r2SCAN predicts that a freestanding (110) thin film (t = 2.96 nm) of Rh in Fm-3m (22-layer slab at 300 K, current in the [1-10] direction, from site projections within atomic spheres) (remark: magnetic here, unlike the bulk, perhaps spuriously; functionals differ widely on its moments) has a relative surface-state contribution to the ballistic conductance (states with over 75% weight within 5 Å of the surface) of 2 %.